First-principles data

[BEEF-vdW on rescaled rev-vdW-DF2 geometries] outward oxygen transport at the WSi₂(112) surface (tetragonal phase, Si termination), 1.2 O atoms/nm², from the lowest-energy site at a depth of 2.15–4.3 Å to the lowest-energy site within 2.15 Å below the surface (remark: not checked against measurements; not the effective barrier, as the route passes a lower minimum that would trap the atom): saddle-point energy relative to the initial site, ZPE not included = 0.29 eV
[B2GP-PLYP-D3(BJ)//ωB97X-D3(BJ)] the gas-phase ion-pair formation e⁻ + Y(OH)(OiPr)2 → Y(OH)(OiPr)⁺ + OiPr⁻ + e⁻ (remark: not checked against measurements): minimum energy thermochemically required for the reaction at 0 K = 8.57 eV